Calculated properties

crystal; space group; functional; magnetic moment [μB/atom]
YTi4Cu3O12; Im-3; DFT-PBE; 0.10